{"compound": "hexagonal SiSn", "space_group": "P63mc", "system": "+1% isotropic strain within the (0001) plane", "method": "TPSS", "strain energy [meV atom⁻¹]": 2.371, "average in-plane stress (σ_xx + σ_yy)/2 (tensile > 0) [GPa]": 1.307}
{"compound": "tetragonal Ca6As2Cl3Br3", "space_group": "P-4m2", "method": "DFT-PBEsol", "harmonic mean of the directional hole effective masses [mₑ]": 0.363}
{"compound": "hexagonal Pb2CGe", "space_group": "P63mc", "system": "uniaxial [1-100] strain of +3.6%, laterally clamped", "method": "DFT-PBE", "density of states within about 0.2 eV of the Fermi energy [states/eV per atom]": 0.410, "strain energy [meV atom⁻¹]": 6.447, "tension-positive uniaxial stress [GPa]": 2.287}
{"compound": "orthorhombic In5P2As3", "space_group": "Imm2", "method": "PET-MAD-S 1.6+D3(BJ) (machine-learned potential)", "Debye temperature Θ_D from the average sound velocity [K]": 246.3}
{"compound": "orthorhombic FeCaOS", "space_group": "Cmc21", "system": "-1.5% isotropic strain within the (001) plane", "method": "MS2", "largest single-site spin moment (m_max) [Bohr magnetons]": 3.208}
{"compound": "CaFCl", "space_group": "P4/nmm", "system": "+1.5% biaxial strain in the (001) plane", "method": "DFT (LDA)", "remark": "without LO-TO splitting", "highest Γ-point phonon frequency [cm⁻¹]": 350}
{"compound": "hexagonal NiAgO2", "space_group": "P63/mmc", "system": "in the unit cell of AuNiO2", "method": "RPBE", "net magnetization [Bohr magnetons per atom]": 0.2}
{"compound": "WSTe", "space_group": "P-6m2", "system": "at 6 GPa", "method": "optB88-vdW", "volume [Å3/atom]": 20}
{"compound": "monoclinic PbSi2N4", "space_group": "Pm", "system": "under 10 GPa", "method": "GLLB-SC", "conduction-band effective mass [mₑ]": 0.40}
{"compound": "orthorhombic Cu3MgO4", "space_group": "Amm2", "method": "DFT-r2SCAN", "formation enthalpy [eV/atom]": -1.1}
{"compound": "monoclinic Ga2In6Se5S3", "space_group": "Pm", "system": "-2.4% isotropic strain within the (001) plane", "method": "HSE06@PBE", "theoretical lowest direct bandgap [eV]": 1.729}
{"compound": "tetragonal Co6FeMn", "space_group": "P4/mmm", "method": "PET-OMat-S (machine-learned potential)", "C44 [GPa]": 127.3, "polycrystalline Poisson's ratio ν (Hill average)": 0.152, "polycrystalline longitudinal sound velocity [km/s]": 4.806, "S-wave velocity of the polycrystalline material [km/s]": 3.079, "Debye temperature Θ_D from the average sound velocity [K]": 453.4}
{"compound": "orthorhombic Hg2Cd2SeSTe2", "space_group": "Pmm2", "system": "-1.5% isotropic strain within the (010) plane", "method": "PET-MAD-S 1.6 (machine-learned potential)", "volume [Å3/atom]": 31}
{"compound": "α-NiS", "system": "+3.6% isotropic strain within the (0001) plane", "method": "DFT-r2SCAN", "frequency of the lowest Γ-point optical mode (negative values denote imaginary frequencies) [cm⁻¹]": 38.92}
{"compound": "tetragonal SnPbRb2Br6", "space_group": "P4/mmm", "method": "revPBE+D3(BJ)", "harmonic mean of the directional hole effective masses [mₑ]": 0.093}
{"compound": "Ir7Ni", "space_group": "C2/m", "system": "+2.4% biaxial strain in the (100) plane", "method": "GFN1-xTB (tight binding)", "volume [Å3/atom]": 15}
{"compound": "HfC", "space_group": "P63mc", "system": "-1.5% biaxial strain in the (0001) plane", "method": "DFT-r2SCAN", "remark": "doubtful", "mean clamped-ion dielectric constant": 11.94}
{"compound": "La3Ni2B2N3", "space_group": "I4/mmm", "system": "+1.2% biaxial strain in the (001) plane", "method": "rSCAN", "theoretical electronic band gap [eV]": 0.0, "measured": "unstrained La3Ni2B2N3 (I4/mmm): band gap = 0 eV (a metal, no gap)"}
{"compound": "orthorhombic VPb3N3", "space_group": "Cmcm", "method": "PET-OMAD-S (machine-learned potential)", "volume [Å3/atom]": 18}
{"compound": "rhombohedral NiCo3Li4O8", "space_group": "R-3m", "method": "DFT-PBEsol", "remark": "doubtful", "net magnetization [Bohr magnetons per atom]": 0.1}
{"compound": "trigonal ZnCdMgTe3", "space_group": "P3m1", "method": "DFT-PBEsol", "Debye temperature Θ_D from the average sound velocity [K]": 181.5}
{"compound": "orthorhombic Zn2CdMgO4", "space_group": "Amm2", "system": "-0.75% uniaxial deformation along [010]", "method": "DFT-PBE", "frequency of the lowest Γ-point optical mode (negative values denote imaginary frequencies) [cm⁻¹]": 52.45}
{"compound": "trigonal Pt2Sn2S7Se", "space_group": "P3m1", "system": "-1.5% isotropic strain within the (0001) plane", "method": "PBE+D3(BJ)", "unit-cell parameter a [Å]": 3.580, "lattice parameter c [Å]": 21.84, "ρ [g/cc]": 6.378, "avg. NN distance r_NN [Å]": 2.485, "shortest center-to-vertex distance in the Sn coordination polyhedron [Å]": 2.558, "longest center-to-vertex distance in the Sn coordination polyhedron [Å]": 2.660}
{"compound": "shandite Pb2Ni3S2", "system": "+1.5% isotropic strain within the (0001) plane", "method": "DFT-r2SCAN", "lattice strain Δd/d_0 of the (0001) planes [%]": -1.137}